DFT results

At the vdW-DF3-opt1 level, tetragonal HfO₄Pb (I4₁md) (remark: doubtful: it includes the strain energy of another functional's geometry) shows an enthalpy of mixing ΔH_mix from the P42/mnm end members PbO₂ and HfO₂ of 37.85 meV per atom.